DFT results

Co2Pt [Cmcm], all spins aligned parallel / HISS / magnetic moment per atom: 1.53 μB per atom